DFT results

DFT-PBEsol predicts that tetragonal VNbO₄ (I4₁/a) has a net magnetic moment μ of 0.33 μB per atom.